Simulation summary

crystal, symmetry, system, theory, remark, result
intermetallic Fe2Co3Ni3, "P-4m2, tetragonal", -, revPBE, -, DOS near E_F (about ±0.2 eV) 0.736 states/eV per atom; degree of spin polarisation around E_F -51.45 %; largest local magnetic moment (spin contribution) 2.712 μB
hafnium niobium carbide HfNbC2, "P4/mmm, tetragonal", -, DFT-PBEsol, without LO-TO splitting, highest Γ-point phonon frequency 627 1/cm
La2MnCoSi2, P-4m2, +1.2% uniaxial strain along [110], MACE-MPA-0 (machine-learned potential), -, strain energy E_s 0.966 meV/atom; stress along the uniaxial loading direction (positive for tension) 1.250 GPa
HfSiC2, "P3m1, trigonal", -, DFT-PBE, -, mean atomic volume 13.1 Å3/atom